Simulation summary

In$_2$Al$_5$Sb$_4$As$_3$ in R3m, No. 160, under 2 GPa pressure / DFT (r2SCAN) / lowest ω$_{opt}$(Γ) (< 0 if imaginary) 27.66 cm⁻¹
TiCrSe2 in P-31m / DFT (PBEsol) (remark: doubtful) / lowest ω$_{opt}$(Γ) (< 0 if imaginary) 63.82 cm⁻¹
NbWSe2Te2 in P3m1 / r²SCAN+rVV10 / lowest ω$_{opt}$(Γ) (< 0 if imaginary) 20.16 cm⁻¹
ordered CsNa$_{1.5}$Li$_{0.5}$Sb$_{0.5}$As$_{0.5}$ in Pm, No. 6 / DFT (r2SCAN) / lowest ω$_{opt}$(Γ) (< 0 if imaginary) 28.65 cm⁻¹